{"formula": "Al4NPAs2", "sg": "Pmm2", "case": "S substituting for N, 1 in 4", "xc": "HSE03", "D(E) averaged from about 0.4 eV below to about 0.4 eV above EF [states/eV per atom]": 0.084}